DFT results

## AgRa (Cmcm)
r2SCAN results
volume per atom: 39.3 Å^3/atom